Simulation summary

Task: estimate the RPBE//r²SCAN+rVV10 result for the reaction PH2* → PH* + H* (decomposition of an adsorbed fragment; the group's H moves to a surface Si atom that is three or more bonds from its site, and its P atom bonds to a surface Si atom that is bonded to its site) at two neighbouring rebonded atoms at a step's foot (Si-PH2 and Si-H) on stepped Si(001)-(2×1) (rebonded SB steps, otherwise clean) (periodic surface cell, 4.73 nm²) (remark: not checked against measurements; a bare dimer is flat rather than buckled in some state; its electronic state is in doubt; the steps were kept buckled, though a level form with spins is lower in some methods).
Answer: reaction energy (to the product, at the best site found) -0.14 eV

Task: estimate the RPBE//rev-vdW-DF2 result for the reaction Ti(CH3CH(CH3)O)2* → Ti(CH3CH(CH2)O)(CH3CH(CH3)O)* + H* on Si/Ti-terminated Ti5Si3(0001) (remark: this method puts whole depositions too far uphill; the program warned about an electronic state).
Answer: reaction energy (each species adsorbed separately) -1.03 eV

Task: estimate the r²SCAN+rVV10//rev-vdW-DF2 result for the reaction Cu(C2H5)* + H* → Cu* + C2H6* on Al/Cu-terminated η2-CuAl(001) (axes b < c < a) (remark: this method puts whole depositions too far uphill).
Answer: reaction energy (each species adsorbed separately) 0.28 eV

Q: What does HSE06-D3(BJ)//r²SCAN+rVV10 with a CCSD(T) cluster correction give for the reaction Cl(g) + H* → HCl(g) (abstraction by a radical) at a surface Sn atom next to Ge on H-covered Ge(001)-2×1 (periodic surface cell, 2.56 nm²) (remark: not checked against measurements)?
A: The reaction energy (from the separated reactants to the separated products) is -1.62 eV, the reaction energy (from the separated reactants to the adsorbed products, before desorption) is -1.81 eV and the desorption energy of the gaseous product is 0.18 eV.

Q: What does HSE06-D3(BJ)//r²SCAN+rVV10 give for the reaction Cl* + H* → HCl(g) (recombinative desorption) at the two atoms of one dimer (Ge-Cl and Sn-H) on Cl-terminated Ge(001)-(2×1) except at the reaction site (periodic surface cell, 2.56 nm²) (remark: not checked against measurements)?
A: The reaction energy (to the separated products) is 1.48 eV, the reaction energy (to the adsorbed products, before desorption) is 0.79 eV and the desorption energy of the gaseous product is 0.70 eV.

Task: estimate the rev-vdW-DF2 result for the reaction SiH2I2* → SiH2I* + I* on Co/Si-terminated CoSi(100) precovered with 1.3 iPr-amd per nm² (1.56 nm² cell, iPr-amd: N,N'-diisopropylacetamidinate) (remark: not checked against measurements).
Answer: reaction energy (each species adsorbed separately) -1.04 eV

Q: What does rev-vdW-DF2 give for the CO₂–H bond-breaking step COOH* → CO₂* + H* on Al-terminated D023-ZrAl₃(110) (remark: not checked against measurements)?
A: The reaction energy (each species adsorbed separately) is -0.13 eV.

Task: estimate the RPBE//rev-vdW-DF2 result for the surface reaction CH₂CHCH_ads → CH₂CCH_ads + H_ads on single-crystal Rh(100) (remark: not checked against measurements).
Answer: reaction energy (each species adsorbed separately) -0.32 eV

Q: What does HSE06-D3(BJ)//r²SCAN+rVV10 give for the etch step (*NH)Si(CH3)3 + HF(g) + H2O(g) → *NH2 + H2O(g) + SiF(CH3)3(g) (HF breaking the last Si-N back bond, with H2O as the proton's relay) on hydroxylated α-cristobalite SiO₂(101) (4.9 OH/nm², single silanols) (supercell cross-section 1.63 nm²) (remark: not checked against measurements)?
A: The reaction energy (from the separated reactants to the separated products) is -0.36 eV, the reaction energy (from the separated reactants to the separated products, at the best site found) is -0.55 eV and the reaction energy (from the separated reactants to the adsorbed products, before desorption) is -1.56 eV.

Task: estimate the r²SCAN+rVV10//rev-vdW-DF2 result for the reaction CH3CH(CH3)NCCH3* → CH3C(CH3)NCCH3* + H* on Al-terminated NiAl(100) (remark: not checked against measurements).
Answer: reaction energy (each species adsorbed separately) 0.41 eV

Q: What does r²SCAN+rVV10 give for the reaction Sn-O + CH3OH → Sn-OCH3 + H-O of one molecule with one Sn-O bond in SnO₂ in the amorphous state (for one representative 2.28 Å Sn–O bond, attacked Sn coordinated by 6 O, leaving O by 3 Sn, at 100° and 136° to the breaking bond) (remark: this method missed its lab check on reaction energies; a learned potential made the glass; other bonds change too; the search is unsure in glasses with a metal; the molecule falls apart with no barrier)?
A: The reaction energy (from the free gas and the empty glass, negative if favourable) is 3.36 eV.

Task: estimate the rev-vdW-DF2//r²SCAN+rVV10 result for the reaction O-H* + (O)2Zr(NEtMe)2* → (O)3Zr(NEtMe)* + HNEtMe (later ligand exchange; following O-H* + Zr(NEtMe)4 → O-Zr(NEtMe)3* + HNEtMe and then O-H* + O-Zr(NEtMe)3* → (O)2Zr(NEtMe)2* + HNEtMe; the grafted Zr is bonded to four O of the surface) on hydroxylated monoclinic ZrO2(-111), with 4.5 bridging OH per nm² (1.33 nm² cell) (remark: not checked against measurements; the initial surface has a lower form).
Answer: reaction energy (to the separated products, at the best site found) 0.54 eV